Q: What does r2SCAN give for Ti3NbIn2N2 [P3m1, trigonal]?
A: The volumetric mass density is 7.04 g cm⁻³, the decomposition energy ΔE_d (compound minus competing phases) is 36 meV per atom, the cohesive energy (E_coh) is 5.45 eV/atom and the total DOS at the Fermi energy is 0.54 per eV per atom.

Q: What does HSE06 give for SiAs4Se8 [F-43m, cubic]?
A: The calculated E_g is 1.03 eV.

Task: estimate the r2SCAN result for Ru3OsSi4 [Im-3m, cubic].
Answer: bulk modulus 291 GPa

Q: What does r2SCAN give for Er3NiPd [R3, rhombohedral]?
A: The modulus of rigidity is 10 GPa and the elastic modulus is 28 GPa.

Q: What does r2SCAN give for the (001) surface of V2O4(SeO3) [P212121]?
A: The valence band maximum below the vacuum level is 8.00 eV.

Task: estimate the HSE06 result for YInSe2 [R-3m, rhombohedral].
Answer: calculated direct gap E_g^dir 2.06 eV and calculated E_g^SOC 1.15 eV

Q: What does r2SCAN give for Rh6Pd2Zn6Te [P-4m2, tetragonal]?
A: The volumetric mass density is 10.31 g cm⁻³, the decomposition energy ΔE_d (compound minus competing phases) is 66 meV per atom, the cohesive energy (E_coh) is 3.87 eV/atom and the total DOS at the Fermi energy is 0.37 per eV per atom.

Q: What does r2SCAN give for BaO3 [P-421m, tetragonal]?
A: The volumetric mass density is 5.29 g cm⁻³ and the cohesive energy (E_coh) is 4.09 eV/atom.

Task: estimate the r2SCAN+rVV10 result for LaGa3Te6 [C2/c, monoclinic].
Answer: V/N 32.6 Å³/atom

Task: estimate the r2SCAN+rVV10 result for Ti16N17 [P-3m1, trigonal].
Answer: bulk modulus 292 GPa

Q: What does r2SCAN+rVV10 give for the (10-10) face of KNbTe2 [P31m, trigonal]?
A: The valence band maximum below the vacuum level is 3.63 eV.

Q: What does r2SCAN give for NbCu4Si2 [P42/mnm, tetragonal]?
A: The V/N is 12.8 Å³/atom.